Simulation summary

Within r2SCAN and r2SCAN+rVV10, NH4AsO2 in P21/c is found to have a static k value of 7.3.

Free holes in SrAl2O(BO3)2 in R-3c was studied in HSE06 + SOC (remark: The holes are so heavy that they may hop rather than move in bands, which the calculation assumes), where its 900 K Seebeck coefficient when doped to 1e+18 carriers per cubic centimeter equals 856 μV/K, its 900 K Seebeck coefficient when doped to 1e+19 carriers per cubic centimeter equals 658 μV/K, its 900 K Seebeck coefficient when doped to 1e+20 carriers per cubic centimeter equals 459 μV/K and its 900 K Seebeck coefficient when doped to 1e+21 carriers per cubic centimeter equals 258 μV/K.